Calculated properties

MgZn₃Hg₂S₅Se (Cm, #8)
functional: LAK
remark: doubtful: it includes the strain energy of another functional's geometry
formation energy referenced to the Cm phases of MgZn₅S₅Se and MgHg₅S₅Se: 18.53 meV atom⁻¹